Computed values

crystal	symmetry	case	theory	result
PtV2S6	C2/m	sheet, 1 layer	MGGAC	DOS near EF (about ±0.2 eV) 0.163 states/eV per atom
CoFe	Pm-3m	(110) surface, 9.9 Å film	PBEsol	DOS near EF (about ±0.2 eV) 0.674 states/eV per atom; degree of spin polarisation around EF -56.82 %; highest spin magnetic moment among all atomic sites 2.834 Bohr magnetons
ZrRhCuIn	-	film, in (110) orientation,, about 9 Å thick	PBEsol	DOS near EF (about ±0.2 eV) 0.708 states/eV per atom
Ti2VSn	P4/mmm	-	r²SCAN	DOS near EF (about ±0.2 eV) 0.731 states/eV per atom; Fermi-surface average of vF 3.288 10⁵ m/s
Cu2In2Sb	C2/m	(100) surface, 4.3 Å film	optB86b-vdW	DOS near EF (about ±0.2 eV) 0.758 states/eV per atom
(100) Ba₄Sr₄Ca₅ surface	I4/m, #87	7.4 Å film	r2SCAN+D3(BJ)	DOS near EF (about ±0.2 eV) 1.406 states/eV per atom
(100) CaPd₂GaGe surface	P4/nmm, #129	6.2 Å film	HSE06	DOS near EF (about ±0.2 eV) 0.552 states/eV per atom
CaCuBi	P4/nmm	-	HSE12s	DOS near EF (about ±0.2 eV) 0.054 states/eV per atom
(100) Ca₂MgPd₂ surface	Immm, #71	10.8 Å film	r²SCAN	DOS near EF (about ±0.2 eV) 0.462 states/eV per atom
Ti3MoPt	Cmcm	-	PBEsol	DOS near EF (about ±0.2 eV) 0.700 states/eV per atom
(001) NbPtSi surface	Pnma, #62	14.7 Å film	HSE06	DOS near EF (about ±0.2 eV) 0.500 states/eV per atom
(110) Sc₆N₅ surface	C2/m, #12	13.6 Å film	HSE06	DOS near EF (about ±0.2 eV) 0.341 states/eV per atom
HfRuPtSi2	I-4m2	(100) surface, 5.9 Å film	r2SCAN+rVV10+SOC	DOS near EF (about ±0.2 eV) 0.661 states/eV per atom
NbMo8	I4/mmm	(110) surface, 20.0 Å film	r2SCAN+D3(BJ)	DOS near EF (about ±0.2 eV) 0.639 states/eV per atom
(110) Ca₅RhPd₄ surface	P4/mmm, #123	9.9 Å film	HSE06	DOS near EF (about ±0.2 eV) 0.330 states/eV per atom
FeCoNi3	I4mm	(110) surface, 6.9 Å film	r²SCAN	DOS near EF (about ±0.2 eV) 0.925 states/eV per atom; degree of spin polarisation around EF -65.67 %; highest spin magnetic moment among all atomic sites 3.238 Bohr magnetons